DFT results

- a free-standing (111) film of 2 cation layers cut from cubic P-43m ZrO2, bare: r²SCAN+rVV10 (remark: not checked against measurements; the film left that phase as it relaxed, and what it became depends on the search) effective coordination number (ECN) in cation layer 1 from the surface, top and bottom averaged 6.5
- t-HfO2 (112) slab in vacuum (P42/nmc, 12 cation layers), clean slab with symmetry constraints, indexed to a 3.6 × 3.6 × 5.2 Å bulk cell: r²SCAN+rVV10 (remark: not checked against measurements; keeps its phase only while its symmetry is held) effective coordination number (ECN) in cation layer 1 from the surface, top and bottom averaged 5.2, effective coordination number (ECN) in cation layer 2 from the surface, top and bottom averaged 6.4, effective coordination number (ECN) in cation layer 3 from the surface, top and bottom averaged 6.5, effective coordination number (ECN) in cation layer 4 from the surface, top and bottom averaged 7.1, effective coordination number (ECN) in cation layer 5 from the surface, top and bottom averaged 6.9, effective coordination number (ECN) in cation layer 6 from the surface, top and bottom averaged 6.6
- slab model of the orthorhombic Pca21 Hf0.5Zr0.5O2 (010) surface (free-standing, 6 cation layers), polar c axis, alternating Hf and Zr planes, under +1.5% biaxial strain, clean surfaces: r²SCAN+rVV10 (remark: not checked against measurements; it may have no barrier to the lower form; only metastable) effective coordination number (ECN) in cation layer 1 from the surface, top and bottom averaged 5.2, effective coordination number (ECN) in cation layer 2 from the surface, top and bottom averaged 6.8, effective coordination number (ECN) in cation layer 3 from the surface, top and bottom averaged 6.8